Computed values

DFT (LDA) run on CdSiN2 in R3m finished: ΔEf = -0.56 eV/atom
MS2 run on ordered Mo0.5W0.5Se2 in P-6m2 (remark: doubtful: it includes the strain energy of another functional's geometry) finished: ΔEf = -0.62 eV/atom
DFT (LDA) run on In3P2As in Pmn21 (remark: doubtful: it includes the strain energy of another functional's geometry) finished: ΔEf = -0.21 eV/atom
DFT (LDA) run on Au4C2Ge in R3m finished: ΔEf = 1.20 eV/atom
PET-OMAD-S (machine-learned potential) run on hafnium tin nitride Hf3Sn3N8 in P-6 finished: ΔEf = -0.68 eV/atom
DFT-PBE run on ordered Mg0.5Hg1.5TiSe4 in C2 finished: ΔEf = -0.62 eV/atom
SevenNet-0 (machine-learned potential) run on lanthanum lead titanium oxide La2PbTiO6 in R-3 finished: ΔEf = -2.85 eV/atom
MACE-MPA-0 (machine-learned potential) run on Mo3NbS8 in P-6m2 (remark: doubtful: it includes the strain energy of another functional's geometry) finished: ΔEf = -0.87 eV/atom
SCAN run on potassium sodium selenide K5NaSe3 in P-62m (remark: doubtful: it includes the strain energy of another functional's geometry) finished: ΔEf = -1.10 eV/atom
MACE-MPA-0 (machine-learned potential) run on Ge2Sb2SeTe4 in Cm finished: ΔEf = -0.11 eV/atom
MACE-MPA-0 (machine-learned potential) run on strontium bismuth niobium oxide Sr2BiNbO6 in P4/mmm finished: ΔEf = -2.45 eV/atom
PET-OMAD-S (machine-learned potential) run on aluminum tantalum carbide Al4Ta3C6 in R-3m finished: ΔEf = -0.33 eV/atom
MS2 run on MgScS2I in I-4m2 (remark: doubtful: it includes the strain energy of another functional's geometry) finished: ΔEf = -1.51 eV/atom
DFT-PBE run on scandium bismuth aluminum oxide Sc2BiAlO6 in R3 finished: ΔEf = -2.69 eV/atom
PBE+U run on magnesium vanadium oxide Mg4V6O13 in C2 finished: ΔEf = -2.52 eV/atom
DFT-r2SCAN run on cubic barium difluoride finished: ΔEf = -4.15 eV/atom; vs experiment: formation enthalpy -1207.1 kJ/mol (298 K)